Calculated properties

monoclinic C6H8CdClO3P (space group C2/c)
functional: r²SCAN+rVV10
shortest H–O bond length: 0.97 angstrom
shortest H–C bond length: 1.08 angstrom
shortest C–C distance: 1.39 angstrom
shortest H–P bond length: 1.41 angstrom
shortest P–O bond length: 1.52 angstrom
shortest Cd–O bond length: 2.25 angstrom

hexagonal NbMnIr6 (space group P-6m2)
functional: r2SCAN
shortest Ir–Ir distance: 2.69 angstrom
shortest Mn–Ir bond length: 2.70 angstrom
shortest Nb–Ir bond length: 2.73 angstrom

monoclinic Ag8SeS2 (space group C2/m)
functional: r2SCAN
shortest Ag–S bond length: 2.44 angstrom
shortest Ag–Se bond length: 2.64 angstrom

Ca3TeO6 (space group R3)
functional: r2SCAN
shortest Te–O bond length: 1.93 angstrom
shortest Ca–O bond length: 2.25 angstrom

triclinic Ac2FePuO8 (space group P-1)
functional: r²SCAN+U
shortest Fe–O bond length: 1.82 angstrom
shortest Pu–O bond length: 1.86 angstrom
shortest Ac–O bond length: 2.44 angstrom

tetragonal Tl2AgPSe4 (space group I-4)
functional: r²SCAN+rVV10
shortest P–Se bond length: 2.23 angstrom
shortest Ag–Se bond length: 2.63 angstrom
shortest Tl–Se bond length: 3.19 angstrom

cubic cesium heptafluorotungstate(VI) (space group Pa-3)
functional: r2SCAN
shortest W–F bond length: 1.88 angstrom
shortest Cs–F bond length: 3.07 angstrom

monoclinic GeSbSe (space group C2/m)
functional: r²SCAN+rVV10
shortest Ge–Se bond length: 2.39 angstrom
shortest Ge–Sb bond length: 2.68 angstrom

Ba4Fe3O10 (space group Cmce)
functional: r²SCAN+U
shortest Fe–O bond length: 1.81 angstrom
shortest Ba–O bond length: 2.62 angstrom

cubic FeScF6 (space group Fm-3m)
functional: r²SCAN+U
shortest Fe–F bond length: 1.93 angstrom
shortest Sc–F bond length: 2.01 angstrom

monoclinic PbInO(AsO4) (space group C2/c)
functional: r2SCAN
shortest As–O bond length: 1.69 angstrom
shortest In–O bond length: 2.01 angstrom
shortest Pb–O bond length: 2.24 angstrom

tetragonal MgNbNi2 (space group P4/mmm)
functional: r2SCAN
shortest Mg–Ni bond length: 2.64 angstrom
shortest Nb–Ni bond length: 2.67 angstrom

monoclinic Am(NO3)(SO4)·3H2O (space group P2_1/m)
functional: r²SCAN+rVV10
shortest H–O bond length: 0.97 angstrom
shortest N–O bond length: 1.23 angstrom
shortest S–O bond length: 1.47 angstrom
shortest Am–O bond length: 2.41 angstrom

orthorhombic Co2OF3 (space group Imma)
functional: r²SCAN+U
shortest Co–O bond length: 1.74 angstrom
shortest Co–F bond length: 1.98 angstrom

tetragonal Cs2MoI2Cl4 (space group I4/mmm)
functional: r²SCAN+U+rVV10
shortest Mo–Cl bond length: 2.39 angstrom
shortest Mo–I bond length: 2.81 angstrom
shortest Cs–Cl bond length: 3.77 angstrom

MgMnI4 (space group C2/m)
functional: r²SCAN+U+rVV10
shortest Mg–I bond length: 2.92 angstrom
shortest Mn–I bond length: 2.92 angstrom

Ti4Ru3Ir (space group Pmmm)
functional: r2SCAN
shortest Ti–Ru bond length: 2.63 angstrom
shortest Ti–Ir bond length: 2.66 angstrom

monoclinic CaYb(CN2)Br2 (space group Cm)
functional: r2SCAN
shortest C–N bond length: 1.23 angstrom
shortest Ca–N bond length: 2.47 angstrom
shortest Yb–N bond length: 2.47 angstrom
shortest Ca–Br bond length: 2.98 angstrom
shortest Yb–Br bond length: 2.98 angstrom

monoclinic Y4GeSiTe2 (space group P2/m)
functional: r²SCAN+rVV10
shortest Y–Ge bond length: 2.89 angstrom
shortest Y–Si bond length: 2.89 angstrom
shortest Y–Te bond length: 3.14 angstrom

tetragonal Ca2NiPd4As3 (space group P-4m2)
functional: r2SCAN
shortest Pd–As bond length: 2.42 angstrom
shortest Ni–Pd bond length: 2.47 angstrom
shortest Ca–As bond length: 3.24 angstrom

tetragonal CaRh4In8 (space group I4/mmm)
functional: r2SCAN
shortest Rh–In bond length: 2.77 angstrom
shortest Ca–In bond length: 3.12 angstrom

tetragonal La2YCoBi (space group P4/mmm)
functional: r²SCAN+rVV10
shortest La–Co bond length: 2.53 angstrom
shortest Y–Co bond length: 2.77 angstrom
shortest Y–Bi bond length: 3.58 angstrom

Ag2IrF7 (space group C2/c)
functional: r2SCAN
shortest Ir–F bond length: 1.93 angstrom
shortest Ag–F bond length: 2.38 angstrom

rhombohedral Hf6NS (space group R-3)
functional: r2SCAN
shortest Hf–N bond length: 2.22 angstrom
shortest Hf–S bond length: 2.46 angstrom

monoclinic Tl2Po3 (space group C2/c)
functional: r²SCAN+rVV10
shortest Po–Po distance: 3.06 angstrom
shortest Tl–Po bond length: 3.49 angstrom

trigonal K3NaNp2O9 (space group P-3m1)
functional: r2SCAN
shortest Np–O bond length: 1.92 angstrom
shortest Na–O bond length: 2.36 angstrom
shortest K–O bond length: 2.97 angstrom

CsAgAlF6 (space group Pnma)
functional: r2SCAN
shortest Al–F bond length: 1.80 angstrom
shortest Ag–F bond length: 2.05 angstrom
shortest Cs–F bond length: 3.05 angstrom

monoclinic CsSrTaO4 (space group P2_1/m)
functional: r2SCAN
shortest Ta–O bond length: 1.83 angstrom
shortest Sr–O bond length: 2.46 angstrom
shortest Cs–O bond length: 2.92 angstrom

orthorhombic YCo2CmO6 (space group Pmc2_1)
functional: r²SCAN+U
shortest Co–O bond length: 1.91 angstrom
shortest Y–O bond length: 2.26 angstrom
minimum Cm–O interatomic distance: 2.30 angstrom

monoclinic Y8Ag2In (space group C2/m)
functional: r2SCAN
shortest Y–Ag bond length: 2.84 angstrom
shortest Y–In bond length: 3.17 angstrom

rhombohedral TiMo7 (space group R-3m)
functional: r2SCAN
shortest Mo–Mo distance: 2.69 angstrom
shortest Ti–Mo bond length: 2.73 angstrom

orthorhombic Na2CuScF7 (space group Pnma)
functional: r²SCAN+U
shortest Cu–F bond length: 1.88 angstrom
shortest Sc–F bond length: 2.00 angstrom
shortest Na–F bond length: 2.26 angstrom